Simulation summary

- Ge(001)-(2×1)-Br surface, reaction H2(g) + Br* → H* + HBr(g) (exchange with a surface group; the two bonds swap partners) at a surface Ge atom, 2.56 nm² slab cell: transition-state theory on r2SCAN+rVV10 (remark: not checked against measurements) log10 of the rate of crossing the barrier in s⁻¹ (from the gas at 1 Torr, per free site, 300 °C) -11.6, log10 of the rate of crossing the barrier in s⁻¹ (from the gas at 1 Torr, per free site, 400 °C) -9.3, log10 of the rate of crossing the barrier in s⁻¹ (from the gas at 1 Torr, per free site, 500 °C) -7.5
- Si(111), with one F on each top Si atom, etch step ClF(g) → Cl (on the site's own Si) + F (on the site's own Si), with the surface's Si-Si (the named bond) and Si-F parted (the first reaction of ClF near the Si-Si back bond of (*Si)3SiF), 1.15 nm² cell: transition-state theory on rev-vdW-DF2//r2SCAN+rVV10 (remark: r2SCAN+rVV10 missed its lab check on barriers; another bond may react more easily) log10 of the rate of crossing the barrier in s⁻¹ (from the gas at 1 Torr, per free site, 25 °C) -1.6, log10 of the rate of crossing the barrier in s⁻¹ (from the gas at 1 Torr, per free site, 250 °C) 0.4, log10 of the rate of crossing the barrier in s⁻¹ (from the gas at 1 Torr, per free site, 600 °C) 1.6, log10 of the rate constant of crossing the barrier in s⁻¹ (from the adsorbed state, 25 °C) 7.3
- β-Si3N4(0001) with NH2 and NH coverages of 6.0 and 6.0 nm⁻², etch step (*N)2TiF2 + H2O(g) → (*N)TiF2(OH) + *NH (H2O breaking the Ti-N back bond; once the site has reacted with 1 HF; Ti in place of the reacting Si atom; the site also has a dative bond to *NH2), periodic slab with a lateral area of 1.50 nm²: transition-state theory on rev-vdW-DF2//r2SCAN+rVV10 (remark: r2SCAN+rVV10 missed its lab check on barriers) log10 of the rate of crossing the barrier in s⁻¹ (from the gas at 1 Torr, per free site, 25 °C) 1.2, log10 of the rate of crossing the barrier in s⁻¹ (from the gas at 1 Torr, per free site, 250 °C) 1.3, log10 of the rate of crossing the barrier in s⁻¹ (from the gas at 1 Torr, per free site, 600 °C) 1.5, log10 of the rate constant of crossing the barrier in s⁻¹ (from the adsorbed state, 25 °C) 3.6, log10 of the rate constant of crossing the barrier in s⁻¹ (from the adsorbed state, 250 °C) 6.8, log10 of the rate constant of crossing the barrier in s⁻¹ (from the adsorbed state, 600 °C) 8.5
- hydroxylated monoclinic-phase HfO2 (-111), OH site density 2.3 per nm² terminal plus 2.3 per nm² bridging, reaction O-MoO2Cl* + H2O → O-MoO2(OH)* + HCl (co-reactant's ligand exchange; following O-H* + MoO2Cl2 → O-MoO2Cl* + HCl; the grafted Mo is bonded to two O of the surface), 1.31 nm² slab cell: transition-state theory on rev-vdW-DF2//r2SCAN+rVV10 (remark: r2SCAN+rVV10 missed its lab check on barriers; a higher saddle may lie on the way; the barrier may be largely the molecule's release from another site) log10 of the rate of crossing the barrier in s⁻¹ (from the gas at 1 Torr, per free site, 300 °C) -0.9, log10 of the rate of crossing the barrier in s⁻¹ (from the gas at 1 Torr, per free site, 400 °C) -0.4, log10 of the rate constant of crossing the barrier in s⁻¹ (from the adsorbed state, 100 °C) -7.7, log10 of the rate constant of crossing the barrier in s⁻¹ (from the adsorbed state, 200 °C) -3.3, log10 of the rate constant of crossing the barrier in s⁻¹ (from the adsorbed state, 300 °C) -0.4, log10 of the rate constant of crossing the barrier in s⁻¹ (from the adsorbed state, 400 °C) 1.7
- clean (111) surface of Cu, reaction aniline → NHPh* + H* (dissociative adsorption), 0.88 nm² slab cell: transition-state theory on RPBE//r2SCAN+rVV10 (remark: r2SCAN+rVV10 missed its lab check on barriers) log10 of the rate of crossing the barrier in s⁻¹ (from the gas at 1 Torr, per free site, 100 °C) -28.5, log10 of the rate of crossing the barrier in s⁻¹ (from the gas at 1 Torr, per free site, 200 °C) -22.4, log10 of the rate of crossing the barrier in s⁻¹ (from the gas at 1 Torr, per free site, 300 °C) -18.4, log10 of the rate of crossing the barrier in s⁻¹ (from the gas at 1 Torr, per free site, 400 °C) -15.6
- OH-terminated α-cristobalite SiO2(101), 4.9 single SiOH/nm², reaction O-HfCl3* + H2 → O-HfHCl2* + HCl (co-reactant's ligand exchange; following O-H* + HfCl4 → O-HfCl3* + HCl; the grafted Hf is bonded to one O and one OH of the surface), 1.63 nm² slab cell: transition-state theory on HSE06-D3(BJ)//r2SCAN+rVV10 (remark: r2SCAN+rVV10 missed its lab check on barriers; the products lie above the transition state) log10 of the rate of crossing the barrier in s⁻¹ (from the gas at 1 Torr, per free site, 100 °C) -18.0, log10 of the rate of crossing the barrier in s⁻¹ (from the gas at 1 Torr, per free site, 200 °C) -13.5, log10 of the rate of crossing the barrier in s⁻¹ (from the gas at 1 Torr, per free site, 300 °C) -10.5, log10 of the rate of crossing the barrier in s⁻¹ (from the gas at 1 Torr, per free site, 400 °C) -8.5
- uncovered amorphous InGaZnO4 surface, etch step *In + *OH + HF(g) → *In-F + H2O(g) (HF turning OH into H2O, with its F going to In; once the site has reacted with 1 HF), lateral cell area of 1.16 nm²: transition-state theory on ωB97M-V//r2SCAN+rVV10 (remark: not checked against measurements; one patch of a glass that a learned potential made; the products lie above the transition state) log10 of the rate of crossing the barrier in s⁻¹ (from the gas at 1 Torr, per free site, 25 °C) 3.9, log10 of the rate of crossing the barrier in s⁻¹ (from the gas at 1 Torr, per free site, 250 °C) 3.2, log10 of the rate of crossing the barrier in s⁻¹ (from the gas at 1 Torr, per free site, 600 °C) 2.8, log10 of the rate constant of crossing the barrier in s⁻¹ (from the adsorbed state, 25 °C) 7.4, log10 of the rate constant of crossing the barrier in s⁻¹ (from the adsorbed state, 250 °C) 9.3, log10 of the rate constant of crossing the barrier in s⁻¹ (from the adsorbed state, 600 °C) 10.2
- clean Si(001)-(2×1) surface, reaction C2H4(g) → C2H4* (addition to dangling bonds; one C atom bonds to each site) at neighbouring atoms of two dimers in one row (bare Ge and bare Ge), 2.36 nm² slab cell: transition-state theory on rev-vdW-DF2//r2SCAN+rVV10 (remark: r2SCAN+rVV10 missed its lab check on barriers; a state with two lone dangling bonds may have a lower, spin-polarized form) log10 of the rate of crossing the barrier in s⁻¹ (from the gas at 1 Torr, per free site, 400 °C) 4.0, log10 of the rate of crossing the barrier in s⁻¹ (from the gas at 1 Torr, per free site, 600 °C) 3.6, log10 of the rate of crossing the barrier in s⁻¹ (from the gas at 1 Torr, per free site, 800 °C) 3.4, log10 of the rate of crossing the barrier in s⁻¹ (from the gas at 1 Torr, per free site, 1000 °C) 3.2, log10 of the rate constant of crossing the barrier in s⁻¹ (from the adsorbed state, 400 °C) 10.9, log10 of the rate constant of crossing the barrier in s⁻¹ (from the adsorbed state, 600 °C) 11.2
- (100)-oriented β-ZrF4 surface, ligand transfer F* + HCl → Cl* + HF, which hands Cl to a top Zr atom (originally bonded to 6 F), lateral cell area of 1.54 nm²: transition-state theory on r2SCAN+rVV10 (remark: this method missed its lab check on barriers; a barrierless path may exist; the products lie above the transition state) log10 of the rate of crossing the barrier in s⁻¹ (from the gas at 1 Torr, per free site, 150 °C) 3.3, log10 of the rate of crossing the barrier in s⁻¹ (from the gas at 1 Torr, per free site, 250 °C) 3.1, log10 of the rate of crossing the barrier in s⁻¹ (from the gas at 1 Torr, per free site, 350 °C) 2.9, log10 of the rate constant of crossing the barrier in s⁻¹ (from the adsorbed state, 150 °C) 6.5, log10 of the rate constant of crossing the barrier in s⁻¹ (from the adsorbed state, 250 °C) 7.7, log10 of the rate constant of crossing the barrier in s⁻¹ (from the adsorbed state, 350 °C) 8.5
- strained Si0.75Ge0.25(001)-(2×1):H, lattice-matched in plane to Si (−1.0%), with the reaction site excluded from the H coverage, reaction Ge2H6(g) → GeH3* + GeH3* (dissociative adsorption) at the two atoms of one dimer (bare Ge and bare Ge), 2.36 nm² slab cell: transition-state theory on rev-vdW-DF2//r2SCAN+rVV10 (remark: r2SCAN+rVV10 missed its lab check on barriers; one random arrangement of the alloy) log10 of the rate of crossing the barrier in s⁻¹ (from the gas at 1 Torr, per free site, 400 °C) -1.5, log10 of the rate of crossing the barrier in s⁻¹ (from the gas at 1 Torr, per free site, 600 °C) -0.7, log10 of the rate of crossing the barrier in s⁻¹ (from the gas at 1 Torr, per free site, 800 °C) -0.1, log10 of the rate of crossing the barrier in s⁻¹ (from the gas at 1 Torr, per free site, 1000 °C) 0.3, log10 of the rate constant of crossing the barrier in s⁻¹ (from the adsorbed state, 400 °C) 6.3, log10 of the rate constant of crossing the barrier in s⁻¹ (from the adsorbed state, 600 °C) 7.8
- H-covered 4H-SiC(0001), reaction NH3(g) + H* → NH2* + H2(g) (exchange with a surface group; the two bonds swap partners) at a surface Si atom, 0.98 nm² cell: transition-state theory on HSE06-D3(BJ)//r2SCAN+rVV10 (remark: not checked against measurements) log10 of the rate of crossing the barrier in s⁻¹ (from the gas at 1 Torr, per free site, 1100 °C) -2.4, log10 of the rate of crossing the barrier in s⁻¹ (from the gas at 1 Torr, per free site, 1350 °C) -1.6, log10 of the rate of crossing the barrier in s⁻¹ (from the gas at 1 Torr, per free site, 1600 °C) -1.0
- SnF4(001), ligand transfer F* + TiCl4 → Cl* + TiFCl3, which hands Cl to a top Sn atom (originally bonded to 6 F), lateral cell area of 1.65 nm²: transition-state theory on r2SCAN+rVV10 (remark: this method missed its lab check on barriers) log10 of the rate of crossing the barrier in s⁻¹ (from the gas at 1 Torr, per free site, 150 °C) 1.3, log10 of the rate of crossing the barrier in s⁻¹ (from the gas at 1 Torr, per free site, 250 °C) 1.1, log10 of the rate of crossing the barrier in s⁻¹ (from the gas at 1 Torr, per free site, 350 °C) 1.0, log10 of the rate constant of crossing the barrier in s⁻¹ (from the adsorbed state, 150 °C) 8.1, log10 of the rate constant of crossing the barrier in s⁻¹ (from the adsorbed state, 250 °C) 8.8, log10 of the rate constant of crossing the barrier in s⁻¹ (from the adsorbed state, 350 °C) 9.3
- adsorbate-free IrO2(110), etch step CH3F(g) → CH3 (on 1 O) + F (on 1 Ir) (CH3F breaking its C-F bond), lateral cell area of 1.20 nm²: transition-state theory on RPBE//r2SCAN+rVV10 (remark: not checked against measurements; a lower path may exist; a structure isn't fully relaxed) log10 of the rate of crossing the barrier in s⁻¹ (from the gas at 1 Torr, per free site, 250 °C) -7.7, log10 of the rate of crossing the barrier in s⁻¹ (from the gas at 1 Torr, per free site, 600 °C) -3.4, log10 of the rate constant of crossing the barrier in s⁻¹ (from the adsorbed state, 25 °C) -7.3, log10 of the rate constant of crossing the barrier in s⁻¹ (from the adsorbed state, 250 °C) 1.4
- fluorinated α-phase Al2O3(0001) with 15.3 F per square nanometre, ligand transfer F* + BBr3 → Br* + BFBr2, which hands Br to a top Al atom (originally bonded to 3 O and 3 F), lateral cell area of 1.37 nm²: transition-state theory on HSE06-D3(BJ)//r2SCAN+rVV10 (remark: r2SCAN+rVV10 missed its lab check on barriers; a surface atom is also pulled from its site) log10 of the rate of crossing the barrier in s⁻¹ (from the gas at 1 Torr, per free site, 150 °C) -26.7, log10 of the rate of crossing the barrier in s⁻¹ (from the gas at 1 Torr, per free site, 250 °C) -21.3, log10 of the rate of crossing the barrier in s⁻¹ (from the gas at 1 Torr, per free site, 350 °C) -17.7, log10 of the rate constant of crossing the barrier in s⁻¹ (from the adsorbed state, 150 °C) -20.1, log10 of the rate constant of crossing the barrier in s⁻¹ (from the adsorbed state, 250 °C) -13.9, log10 of the rate constant of crossing the barrier in s⁻¹ (from the adsorbed state, 350 °C) -9.6
- clean (001)-oriented Si0.25Ge0.75 surface with a 2×1 surface unit cell, reaction Si2H6(g) → Si2H5* + H* (dissociative adsorption) at the two atoms of one dimer (bare Si and bare Si), 2.51 nm² slab cell: transition-state theory on rev-vdW-DF2//r2SCAN+rVV10 (remark: r2SCAN+rVV10 missed its lab check on barriers; one random arrangement of the alloy) log10 of the rate of crossing the barrier in s⁻¹ (from the gas at 1 Torr, per free site, 300 °C) 3.0, log10 of the rate of crossing the barrier in s⁻¹ (from the gas at 1 Torr, per free site, 400 °C) 2.7, log10 of the rate of crossing the barrier in s⁻¹ (from the gas at 1 Torr, per free site, 500 °C) 2.6, log10 of the rate constant of crossing the barrier in s⁻¹ (from the adsorbed state, 300 °C) 10.7, log10 of the rate constant of crossing the barrier in s⁻¹ (from the adsorbed state, 400 °C) 10.9, log10 of the rate constant of crossing the barrier in s⁻¹ (from the adsorbed state, 500 °C) 11.1